With HSE06 on r2SCAN geometries, we obtain for an In atom (bonded to 6 O at 2.09 to 2.44 Å) in amorphous mixed oxide of indium, gallium and zinc in the atomic proportions 2:2:1 (defect-free quenched configuration #7) (remark: such values missed their lab check, which had only other elements; a learned potential made the glass) a C_Q (e²qQ/h) of ¹¹⁵In of -253 MHz.

With HSE06 (partly with r2SCAN force constants) + T-matrix and Boltzmann transport, we obtain for Ga substituting for Zr in monoclinic O2Zr (1 × 10²⁰ defects per cm³ in the -1 charge state, phonon-carrier scattering not included, axes chosen so that a < b < c) (remark: the same calculation in r2SCAN missed its lab check on dopants that give free carriers; the defect's scattering is probably a little low; the host's anharmonic force constants fit less well than usual) a κL along a at 300 K of 9.37 W/(m·K), a lattice thermal conductivity along the b axis at 300 K of 10.9 W/(m·K) and a phonon thermal conductivity normal to the (001) plane at 300 K of 8.33 W/(m·K).

Calculations on gaseous Ph (name: phenyl radical) with ωB97M-V without VV10//ωB97X-D3(BJ) yield a μ of 0.87 D.

Calculations on a surface Ru atom (bonded to 3 H and 9 Ru, and to C of the adsorbate; level with the adsorbate-free surface's top heavy atom) beside intact adsorbed 3-hexyne on Ru(0001) with 1 ML of H in fcc sites (surface coverage 0.99 nm⁻²) with RPBE ΔSCF on r2SCAN+rVV10 geometries (remark: its lab check passed, but had no case like this; at best metastable, as a reacted form is lower; a bond of the surface opens) yield an EB(Ru 3d5/2) (EF = 0, calibrated to one experimental line) of 279.87 eV and a ΔEB(Ru 3d5/2) relative to the substrate line of -0.12 eV.

With transition-state theory with Eckart tunneling on PW6B95-D3(BJ)//ωB97X-D3(BJ), we obtain for the gas-phase protolysis Pt(acac)2 + HCl → Pt(acac)Cl + Hacac (Hacac: acetylacetone (enol), acac: acetylacetonate) (remark: the same calculation in ωB97M-V missed its lab check on rates) a log₁₀ of the rate coefficient in cm³ molecule⁻¹ s⁻¹ at 100 °C in the high-pressure limit of -28.5, a log₁₀ of the rate coefficient in cm³ molecule⁻¹ s⁻¹ at 200 °C in the high-pressure limit of -25.2, a log₁₀ of the rate coefficient in cm³ molecule⁻¹ s⁻¹ at 300 °C in the high-pressure limit of -23.0 and a log₁₀ of the rate coefficient in cm³ molecule⁻¹ s⁻¹ at 400 °C in the high-pressure limit of -21.5.

With rev-vdW-DF2, we obtain for CH2C/NiSi(010) (Ni/Si-terminated, axis convention b < a < c) a Bader charge on the adsorbate (net) of -1.39 e, a work function change upon adsorption at one adsorbate per 1.16 nm² of -0.23 eV and a highest adsorbate normal-mode frequency (harmonic approximation) of 3073 cm^-1.

Calculations on a substrate-free Hf0.5Zr0.5O2 film with a thickness of 2 cation layers, cut parallel to the (010) plane of the polar Pca21 crystal (both faces modified, each with 2 × (2 F replacing one O) per 27 Å² cell, Hf and Zr occupying alternate planes, polar along c) with PBEsol on r2SCAN+rVV10 geometries (remark: not checked against measurements) yield an energy of the parent bulk crystal relative to the bulk monoclinic (P21/c) phase of 55.2 meV per cation.

Calculations on an SnS-type monolayer of GeSe (at +2% strain along the armchair axis with the other axis held, relaxed from a polar start) with r2SCAN meta-GGA (remark: not checked against measurements) yield a valence-band maximum (VBM) vs. vacuum above the slab of -5.266 eV and a CBM vs. vacuum (top surface) of -3.340 eV.

Calculations on the O–S complex (O_i–S_Si) in Si (charge +1, spin 1/2, about C1 symmetry, nucleus: Si with 4 Si at 2.35 to 2.36 Å, 3.65 Å from the atom with the most spin) with HSE06 hybrid DFT yield an atomic spin population (Voronoi partitioning) of 0.028 electrons, a s contribution to the site's PAW-sphere spin magnetisation of 0.004 electrons, a spin-up minus spin-down p occupation in the atom's PAW sphere of 0.005 electrons and a d-projected spin magnetization within the atom's PAW sphere of 0.002 electrons.

With r2SCAN meta-GGA, we obtain for the H–Al complex (H_i–Al_Ga) in GaN (charge -1, Cs symmetry, local vibrational mode: the highest of 6) a change in harmonic wavenumber upon deuteration at the defect's H site of -435.1 cm^-1 and a harmonic H/D frequency ratio with the defect's H replaced by D of 1.388.

Calculations on SiF2 on the (111) surface of molybdenum with rev-vdW-DF2 (remark: this method missed its lab check on binding energies) yield a Gibbs free energy change on adsorption (harmonic) at 200 °C and 10 Pa of -1.70 eV, a Gibbs free energy change on adsorption (harmonic) at 300 °C and 10 Pa of -1.44 eV and a Gibbs free energy change on adsorption (harmonic) at 400 °C and 10 Pa of -1.18 eV.

Calculations on O at the Σ27 (115)[1-10] symmetric tilt grain boundary in fcc Cu (interstitial, 1.0 solute atoms per nm²) with LAK + Landauer transport (remark: the same calculation in r2SCAN missed its lab check on pure metals' clean boundaries; may depend on the cell's size; may not be converged; the boundary changed form in its last relaxation) yield a solute-induced increase in specific grain boundary resistance of 0.115 fΩ m², a resistance-area product of 0.240 fΩ m², an average electron reflection coefficient of 21.3 % and an areal Landauer conductance of 0.8872 ×10¹⁵ S/m².

Calculations on off-center O_Al in Al2Au [#225] with r2SCAN meta-GGA (remark: a host atom left its site as it relaxed) yield a relaxation volume in a 192-site supercell of 5.9 Å³, a d_min(defect–Al) of 1.78 Å, a displacement of the O defect atom from its site center of 1.47 Å and a Bader charge of the O defect atom of -1.56 e.

With DFT (PBEsol), we obtain for substitutional W on the Si site at the (112)[1-10] symmetric tilt grain boundary of C11b MoSi2 (segregant areal density 1.22 nm^-2) (remark: not checked against measurements) a most-stable-site segregation energy, bulk MoSi2 same-site reference, negative when bound of -2.52 eV.

Calculations on gaseous SbClBr (name: bromochloroantimony) with B2GP-PLYP-D3(BJ)//ωB97X-D3(BJ) (remark: not checked against measurements; a ground state's spin is unsure) yield an adiabatic electron affinity (AEA) of 1.89 eV and a vertical photodetachment energy of the anion of 3.44 eV.

Calculations on Hg [#191] (r2SCAN-relaxed structure) with r2SCAN meta-GGA (remark: the lattice has imaginary phonons at 295 K in one or more functionals) yield a ballistic conductance per unit area across the (0001) plane of 0.205 ×10¹⁵ S/m², a ballistic conductance per unit area across the (10-10) plane of 0.259 ×10¹⁵ S/m², a ballistic conductance per unit area across the (11-20) plane of 0.260 ×10¹⁵ S/m² and a ballistic conductance per unit area across the (10-11) plane of 0.225 ×10¹⁵ S/m².